Computed values

Ni₇InP₂ in I4/mmm, No. 139
functional: r2SCAN meta-GGA
calculated band gap: 0.0 eV